[binary-encounter-Bethe (BEB) theory on Hartree-Fock orbitals with an ωB97M-V threshold] gaseous AlMe2(CH2SiMe3), name: dimethyl(trimethylsilylmethyl)aluminium (remark: not checked against measurements): total ionisation cross section σ_ion for 70 eV electrons = 23.6 Å², total ionisation cross section σ_ion for 100 eV electrons = 22.6 Å², total ionisation cross section σ_ion for 200 eV electrons = 17.5 Å², total ionisation cross section σ_ion for 500 eV electrons = 10.0 Å², total ionisation cross section σ_ion for 1000 eV electrons = 6.01 Å²
[binary-encounter-Bethe (BEB) theory on Hartree-Fock orbitals with an ωB97M-V threshold] gaseous Mo(OAc)3, name: tris(acetato)molybdenum (remark: not checked against measurements; Hartree-Fock's electronic state may differ from DFT's): total ionisation cross section σ_ion for 70 eV electrons = 23.4 Å², total ionisation cross section σ_ion for 100 eV electrons = 23.9 Å², total ionisation cross section σ_ion for 200 eV electrons = 20.4 Å², total ionisation cross section σ_ion for 500 eV electrons = 12.7 Å², total ionisation cross section σ_ion for 1000 eV electrons = 7.85 Å²
[binary-encounter-Bethe (BEB) theory on Hartree-Fock orbitals with an ωB97M-V threshold] gaseous Pd(allyl)(OH), name: (allyl)(hydroxo)palladium (remark: not checked against measurements; Hartree-Fock's electronic state may differ from DFT's): total ionisation cross section σ_ion for 70 eV electrons = 13.9 Å², total ionisation cross section σ_ion for 100 eV electrons = 13.9 Å², total ionisation cross section σ_ion for 200 eV electrons = 11.6 Å², total ionisation cross section σ_ion for 500 eV electrons = 7.10 Å², total ionisation cross section σ_ion for 1000 eV electrons = 4.38 Å²
[binary-encounter-Bethe (BEB) theory on Hartree-Fock orbitals with an ωB97M-V threshold] gaseous RuOBr2, name: dibromooxoruthenium (remark: not checked against measurements; Hartree-Fock's electronic state may differ from DFT's; a ground state's spin is unsure): total ionisation cross section σ_ion for 70 eV electrons = 12.7 Å², total ionisation cross section σ_ion for 100 eV electrons = 12.3 Å², total ionisation cross section σ_ion for 200 eV electrons = 9.82 Å², total ionisation cross section σ_ion for 500 eV electrons = 5.81 Å², total ionisation cross section σ_ion for 1000 eV electrons = 3.54 Å²